(11-20)-oriented Ag6Cu surface [R-3m, no. 166], 5.7 Å thick; WC; work function: 4.0 eV
SrZn2InGa [I4mm], (100) surface, 6.6 Å film; HSE12s; work function: 3.6 eV
(111)-oriented Cu3Au-type PtNi3 surface, 4.2 Å thick; HSEsol (remark: doubtful); work function: 4.8 eV
MnB [Cmcm], (100) surface, 8.7 Å film; PBEsol+SOC; work function: 4.3 eV
(100)-oriented BaAuSn surface [Imm2, no. 44], 7.4 Å thick; r2SCAN+SOC; work function: 3.0 eV
(001)-oriented HfTi5Ga6 surface [Immm, no. 71], 11.9 Å thick; DFT (PBEsol); work function: 4.1 eV
(100)-oriented Ru3Ir surface [Pmmn, no. 59], 6.4 Å thick; MS-B86bl; work function: 5.1 eV
Mg4Pt2Ga3, (100) slab, thickness ≈ 14 Å, indices referred to the ordered cell, Li substituted for the outermost Mg; HSE06 hybrid DFT (remark: doubtful); work function: 3.1 eV